DFT results

WC predicts that Pd5NiGe2Si in Pm, no. 6 has an average DOS within approximately ±0.2 eV of the Fermi level of 0.246 states/eV per atom. SCAN gives TaRu3 in P63/mmc an average DOS within approximately ±0.2 eV of the Fermi level of 1.244 states/eV per atom. DFT (PBEsol) gives thallium hexafluoroarsenate in R-3, no. 148 a volume of 15.4 Å3/atom. rev-vdW-DF2 predicts that Sc2Ge2Te5 in P-3m1, no. 164 has a calculated band gap of 0.64 eV. Experimentally, NiH (Fm-3m) has a Debye temperature of 366 K. DFT (PBEsol) predicts that nickel hydride in Fm-3m, no. 225 has a Voigt-Reuss-Hill Poisson ratio ν_VRH of 0.345, a longitudinal wave speed c_L in a polycrystal of 6.418 km/s, a transverse elastic wave velocity in the polycrystal of 3.125 km/s and a Θ_D (elastic) of 569.8 K. MACE-MPA-0+D3(BJ) (machine-learned potential) predicts that B2NAs in P-4m2, no. 115 (remark: doubtful: it relaxed to a cell whose proportions differ from the given one's by over 8%; without LO-TO splitting) has an ω_max(Γ) of 786 cm^-1. DFT (PBEsol) gives Zr2SrBaO6 in P4/mmm, no. 123 (biaxial ε_∥ = -0.8%, (110) plane) a directional harmonic mean hole mass ⟨1/m_h*⟩⁻¹ of 1.223 m_0. DFT-LDA predicts that Ga2Li2Se3Te in P3m1, no. 156 (remark: doubtful: it includes the strain energy of another functional's geometry) has a ΔE_f of -0.46 eV/atom. DFT-LDA predicts that 1T-titanium diselenide (biaxial ε_∥ = -1%, (0001) plane) (remark: doubtful: the average over energy may be far from the value at the Fermi level itself, and can even change the other way) has an average DOS within approximately ±0.2 eV of the Fermi level of 0.341 states/eV per atom. WC predicts that MnPdSb in I-4m2, no. 119 (remark: not the ground state; doubtful: it includes the strain energy of another functional's geometry) has a ΔE_f of -0.16 eV/atom. DFT (PBEsol) predicts that AgRu in Cmmm, no. 65 (external pressure of 3 GPa) has an average DOS within approximately ±0.2 eV of the Fermi level of 1.303 states/eV per atom, an average band velocity magnitude at E_F of 3.719 10⁵ m/s, a degree of spin polarisation around E_F of 2.68 % and a largest atomic spin magnetic moment of 0.439 Bohr magnetons. rSCAN gives GaAlCu2O4 in P-3m1, no. 164 an average electron effective mass of 0.54 m_0. PET-OMat-S (machine-learned potential) predicts that LiNaSb2Se4 in Cm, no. 8 has a lowest optical-branch frequency at the BZ center (negative for an imaginary mode) of -44.34 cm^-1. DFT (PBEsol) gives Pr3BePSe4 in P-43m, no. 215 a density of states at the Fermi energy of 3.029 states/eV per atom, a degree of spin polarisation around E_F of 100 % and a largest atomic spin magnetic moment of 1.945 Bohr magnetons. r2SCAN+rVV10 predicts that SnPBr in P3m1, no. 156 has a lattice constant a of 3.875 Å, a lattice parameter c of 6.199 Å, a density of 4.729 g cm⁻³, a mean nearest-neighbour distance of 2.683 Å, a shortest P–X distance (X in the first shell) of 2.522 Å and a maximum distance from P to its first-shell neighbors of 2.522 Å. DFT (PBEsol) predicts that w-boron nitride in P63mc, no. 186 (-3% uniaxial deformation along [11-20], cell otherwise fixed) has a total energy per atom referenced to zero strain of 16.86 meV atom⁻¹ and a uniaxial normal stress (compression negative) of -31.15 GPa. HSEsol gives SrHgPCl in Pmm2 a calculated band gap of 0.89 eV. DFT (PBEsol) predicts that an isolated sheet of iron phosphorus trisulfide has a mean nearest-neighbour distance of 2.113 Å, a vertical distance between the top and bottom atoms of 3.048 Å, a lattice constant a of 5.728 Å and an average of the 6 shortest interatomic distances from the Fe site of 2.412 Å. PET-OMat-S (machine-learned potential) gives CdNiSb3 in I4mm, no. 107 (remark: doubtful: it includes the strain energy of another functional's geometry) a ΔE_f of 0.20 eV/atom. As measured, unstrained CrF3 (rhombohedral VF3 type, R-3c) has an ordered moment of 3 μB (for Cr, neutron diffraction). DFT (PBE) predicts that CrF3 in R-3c (+3.6% biaxial strain in the (0001) plane) has a largest atomic spin magnetic moment of 2.833 Bohr magnetons. DFT (PBEsol) predicts that CuAl2 in P-3m1, no. 164 (biaxial ε_∥ = +3%, (11-20) plane) has a lattice strain Δd/d_0 of the (11-20) planes of -2.666 %. DFT (PBEsol) predicts that GaInTe2 in I222, no. 23 (biaxial ε_∥ = +2.4%, (001) plane) has a volume of 29.0 Å3/atom. DFT (PBE) gives dhcp aluminum in P63/mmc, no. 194 (shear strain of +2.25% between the [1-100] and [11-20] directions) an average DOS within approximately ±0.2 eV of the Fermi level of 0.408 states/eV per atom, an average band velocity magnitude at E_F of 12.96 10⁵ m/s, a total energy per atom referenced to zero strain of 0.634 meV atom⁻¹ and a σ_shear of 0.580 GPa. DFT (PBEsol) gives Al2NiHf in I4/mmm, no. 139 (external pressure of 4.5 GPa) a density of 8.229 g cm⁻³, a mean nearest-neighbour distance of 2.672 Å and an average of the 12 shortest interatomic distances from the Hf site of 2.809 Å. DFT (PBEsol) predicts that TiAl2BaO6 in R32, no. 155 has a volume of 10.8 Å3/atom. AM05 predicts that Ni2CuO4 in Fd-3m, no. 227 has a magnetization M of 0.00 μB/atom. DFT-LDA predicts that disodium oxide in Fm-3m, no. 225 (+1.2% uniaxial deformation along [111]) (remark: without LO-TO splitting) has an ω_max(Γ) of 309 cm^-1. PBE+D3(BJ) predicts that alpha-SnO in P4/nmm (-1.5% biaxial strain in the (001) plane) has a lowest optical-branch frequency at the BZ center (negative for an imaginary mode) of 113.6 cm^-1. MACE-MPA-0 (machine-learned potential) predicts that In2Cu3Li in P-6m2, no. 187 has an incompressibility of 54 GPa. DFT (PBEsol) gives Mn2Ba3Se8 in R-3m, no. 166 a ΔE_f of -1.03 eV/atom. WC predicts that BaPd2SbBi in Pmm2 (+2.4% biaxial strain in the (001) plane, other dimensions held) has an average DOS within approximately ±0.2 eV of the Fermi level of 0.576 states/eV per atom. r2SCAN meta-GGA gives ThCr2Si2-type LaCo2P2 in I4/mmm (+3% biaxial strain in the (110) plane) an average DOS within approximately ±0.2 eV of the Fermi level of 0.740 states/eV per atom.